Computed values

We ran GGA-PBEsol on wurtzite-type AlN with lutetium substituted on 33.3% of the cation sites (0 GPa, Al32Lu16N48 quasirandom supercell, single configuration) (remark: the same calculation in r2SCAN+rVV10 missed its lab check) and found that its basal-plane high-frequency permittivity ε∞,11, 3 ∥ c is 5.48 and its high-frequency dielectric constant parallel to the c axis is 5.70.

When the vacancy-mediated Ni self-diffusion jump in Al3Ni2 (No. 164) (migration path of 2.72 Å, initial-to-final site vector (0.33, 0.67, -0.29) in crystal coordinates) is calculated with PBEsol + a wind-force scattering model (remark: the same calculation in r2SCAN missed its lab check; its sign is often wrong in transition metals), the wind effective charge–resistivity product K for current along the hop direction (negative if the atom is pushed with the electrons) is -344 μΩ·cm.

When a shorted capacitor of tetragonal (P4mm) KNbO3 (001) between SrO-ended SrNbO3(001) electrodes (17 cation planes thick, ending in NbO2, cubic perovskite SrNbO3 strained to fit the film, abrupt single-domain model) is calculated with PBEsol on r2SCAN+rVV10 geometries (remark: the same calculation in HSE06 missed its lab check; sensitive to the k-mesh; carriers spilled into the film in r2SCAN+rVV10, so barriers and fields reflect a pinned band edge, not the interface; rough, as the potential in the film isn't linear), the electron barrier Φe at the interface with negative bound polarization charge is -0.51 eV, the n-type SBH (polarization into the interface) is -0.42 eV, the p-type Schottky barrier with polarisation pointing away from the interface is 2.04 eV and the φBp at the interface where P points from the film into the electrode is 1.94 eV.

When zinc- and hafnium-codoped wurtzite AlN, with 8.33% and 8.33% of cation sites occupied, respectively (single-domain (0001) epitaxial film, +1% biaxial strain, alloy modeled by one Al40Zn4Hf4N48 SQS) is calculated with LDA (remark: not checked against measurements), the second-order elastic constant C11 is 341 GPa, the second-order elastic constant C12 is 136 GPa, the second-order elastic constant C13 is 121 GPa, the second-order elastic constant C33 is 283 GPa and the second-order elastic constant C44 is 106 GPa.

When the reaction Al* + 3 F* + 2 Hhfac(g) → Al vacancy + AlF(hfac)2(g) + 2 HF(g) at a top Al atom (originally bonded to 5 F) on α-AlF3 (11-20) (surface area of 1.39 nm² per cell) is calculated with RPBE//r2SCAN+rVV10 (remark: r2SCAN+rVV10 missed its lab check on which materials etch), the overall energy of reaction per atom etched is 1.77 eV.

When a Ga_i center in GaN (charge +2, spin 1/2, about C3v symmetry, nucleus: N with 4 Ga at 1.94 to 1.95 Å, 4.91 Å from the atom with the most spin, mean of 3 alike) is calculated with r2SCAN on HSE06 geometries, the CQ(¹⁴N) is 0.18 MHz and the local spin population from Voronoi analysis is 0.010 electrons.

We ran rev-vdW-DF2 on Me-amd-covered Ru(10-15) (1.69 nm² cell, Me-amd: N,N'-dimethylacetamidinate) (remark: not checked against measurements) and found that its adsorbate formation energy, averaged over all adsorbates at 4.1/nm², with respect to CH4(g), NH3(g) and H2(g) is 3.04 eV.

When gaseous GeF3(NH2)⁺ (doublet, cation of: aminotrifluorogermane) is calculated with ωB97X-D3(BJ), the q_Hirshfeld(Ge) is 0.87 e, the Hirshfeld partial charge on each fluorine atom is -0.14 e, the Hirshfeld partial charge on the amido ligand is 0.55 e, the unpaired spin population on germanium from Hirshfeld analysis is 0.04, the Hirshfeld spin density on each fluorine atom is 0.00 and the Hirshfeld spin population ρs(amido) is 0.95.

We ran r2SCAN+rVV10 on one W atom on a free-standing octahedral (1T) TiS2 monolayer missing one S atom from the upper face and a nearest S atom from the lower face (remark: this method missed its lab check; the empty opening is metastable; a lower state that displaces an atom of the sheet isn't counted) and found that its depth of the deepest binding site below the free-atom energy (positive if bound) is 5.65 eV, its energy at the most stable site relative to bulk W is 2.71 eV and its most favourable site energy, adatom on the perfect sheet taken as zero is -0.23 eV.

We ran a collision-limit estimate on r2SCAN-D4//PBE0-D3(BJ) on the gas-phase reaction In(triaz)3 → In(triaz)2 + triaz (triaz: 1,3-diisopropyltriazenido) (remark: not checked against measurements) and found that its maximum possible log10 k∞ at 200 °C, k∞ in s⁻¹ is -9.5, its maximum possible log10 k∞ at 300 °C, k∞ in s⁻¹ is -3.7 and its maximum possible log10 k∞ at 400 °C, k∞ in s⁻¹ is 0.3.

We ran r²SCAN on P42/nmc-phase ZrO2 with 6.25% La and 3.12% Ge cation substitution, compensated by vacancies on 1.56% of the O sites (0 GPa, Zr29La2GeO63 quasirandom supercell, single configuration) (remark: the same calculation in r2SCAN+rVV10 missed its lab check) and found that its total energy difference with respect to the polar Pca2_1 polymorph is -30.7 meV per formula unit.

When dissociative electron attachment to gas-phase SiS2 yielding S⁻ and SiS is calculated with r2SCAN-D4//ωB97X-D3(BJ) (remark: not checked against measurements), the thermodynamic threshold (T = 0 K) is 1.58 eV.